DFT results

Crystal; Space group; System; Method; Remark; Substitution energy [eV]
Al1 C1 Ti3; R-3m; rhenium dopant on an aluminum site, on 1 of 7 sublattice sites; SevenNet-l3i5 (machine-learned potential); -; 0.91
Al5 As5 In1 Sb1; Pm; silicon dopant on an arsenic site (site 2 of 5), on 1 of 20 sublattice sites; HSE06; doubtful: it includes the strain energy of another functional's geometry; 2.12